Simulation summary

CsPd2BiSb in I4mm by PBE => E_f -0.37 eV/atom
Ru2AuAl3 in No. 164 by r2SCAN => calculated VBM–CBM gap 0.00 eV
SrBeSi in No. 194 by r2SCAN => net magnetic moment μ 0.00 μ_B/atom
ErPt2Si2 in No. 139 by r2SCAN => E_f -1.08 eV/atom
RaZnOS in No. 63 by r2SCAN => net magnetic moment μ 0.00 μ_B/atom
AlN: AlN with 1 C and 3 O added, and 1 Al and 2 N removed, in charge state −1, structure 1d1cc2 by PBEsol => energy referenced to the starting point -6.61 eV
Ca2AcPtGe2 in No. 62 by r2SCAN => density 6.67 g cm⁻³, E_coh 4.38 eV/atom, electronic DOS g(E_F) 0.383 per eV per atom
BaHfN2 in No. 129 by r2SCAN => average surface energy γ_avg of the Wulff particle 0.91 J/m², largest {hkl} Wulff area fraction 47 %, Wulff shape flatness 1.91, elongation of the Wulff shape 1, sphericity (Wulff construction) 0.83, ΔE_f (5 nm particle) -1.429 eV/atom
NaBaI3 in No. 148 by r²SCAN+rVV10 => net magnetic moment μ 0.00 μ_B/atom
BaCuSb in P4/nmm by r2SCAN => density 6.23 g cm⁻³, E_hull (compound itself excluded from the hull) 107 meV/atom, E_coh 3.56 eV/atom, electronic DOS g(E_F) 0.12 per eV per atom
Ca2PCl in No. 227 by r²SCAN+rVV10 => density 2.42 g cm⁻³, E_hull (compound itself excluded from the hull) 20 meV/atom, E_coh 4.28 eV/atom
orthorhombic perovskite SmRhO3 by HSE06 (remark: 4f levels left out) => calculated VBM–CBM gap 2.40 eV
Ba2AcPb in No. 225 by r²SCAN+rVV10 => calculated VBM–CBM gap 0.00 eV
Ni Σ5(100) twist with two B by PBE => work of separation per unit area 4.12 J/m², average segregation energy -1.52 eV per solute, grain boundary embrittling potency -0.689 eV per solute, segregation energy of the most weakly bound segregant -1.30 eV
YNbN2 in Cm, (021) surface by PBE => surface energy 1.81 J/m²
four-coordinate vacancy next to Ti in HfO2 (Δμ(O) = −2 eV) by HSE06 => thermal ionization energy of the first trapped electron 2.42 eV, E_rel (first electron) 1.10 eV, optical detrapping energy of the first captured electron 3.52 eV, effective correlation energy U 0.562 eV